{"compound": "MgZn2Se3", "space_group": "I-4m2, #119", "system": "biaxial ε_∥ = -1%, (001) plane", "method": "WC", "mean atomic volume [Å^3/atom]": 23.4}
{"compound": "ordered Cd0.75Zn0.25S", "space_group": "R3m, #160", "method": "r²SCAN", "mean atomic volume [Å^3/atom]": 23.9}
{"compound": "NbMoPd", "space_group": "P4/nmm, #129", "system": "biaxial ε_∥ = -1%, (001) plane", "method": "r²SCAN", "mean atomic volume [Å^3/atom]": 16.0}
{"compound": "RbAlC2O6", "space_group": "R-3", "method": "mBEEF", "mean atomic volume [Å^3/atom]": 12.4}